According to DFT (PBEsol), ScTaN₂O (Fmm2) has a ΔEf of -1.8 eV/atom.

At the hybrid DFT (HSE06) level, Sc₅TiW₂Zn₄ (I4mm) shows a ΔEf of -0.1 eV/atom.